DFT results

A defect pair of hydrogen in an interstitial position and calcium substituting for aluminum in alpha-aluminum(III) oxide (charge -1, spin 1/2, about C1 symmetry, nucleus: Al with 6 O at 1.84 to 1.98 Å and 1 H at 1.91 Å, 1.91 Å from the atom with the most spin) was studied in r2SCAN on HSE06 geometries (remark: this charge is never the stable one), where its ²⁷Al quadrupolar coupling constant equals -3.39 MHz and its spin density integrated over the atom's Voronoi cell equals 0.002 electrons.
A defect pair of germanium substituting for aluminum and calcium substituting for aluminum in wurtzite aluminium nitride in No. 186 (charge +1, spin 1/2, about C1 symmetry, nucleus: Al with 4 N at 1.86 to 1.90 Å, 1.9 Å from the atom with the most spin, the lower in isotropic coupling's size of 2 such) was studied in PBEsol on HSE06 geometries, where its ²⁷Al quadrupolar coupling constant equals 5.07 MHz and its spin density integrated over the atom's Voronoi cell equals -0.002 electrons.